First-principles data

tetragonal ordered AlSb0.5P0.5 (I-42d, No. 122)
functional: HSE
ΔH_mix relative to AlP (P42/mnm) and AlSb (P42/mnm): 75.62 meV/atom

monoclinic ordered AlSb0.375P0.625 (C2, No. 5)
functional: DFT-LDA
remark: doubtful: it includes the strain energy of another functional's geometry
ΔH_mix relative to AlP (P42/mnm) and AlSb (P42/mnm): 62.17 meV/atom